Calculations on a Zn atom (neighbours O at 1.93, 1.97, 2.05 and 2.11 Å; H at 1.73 Å; nearest metal In at 3.16 Å; 1.73 Å from the defect) at interstitial H (charge 0; as H on metal; nearest metals Zn at 1.7 Å, Zn at 2.7 Å, Zn at 2.8 Å, Ga at 2.9 Å and Zn at 3.0 Å) in am-InGaZnO4 with HSE06 on r2SCAN geometries (remark: a learned potential made the glass; this form is never the stable one in HSE06) yield a Ns↑ − Ns↓ in the atom's PAW sphere of 0.003 electrons, a p-projected spin density integrated over the atomic PAW sphere of 0.013 electrons and a d-projected spin population within the atomic PAW sphere of 0.071 electrons.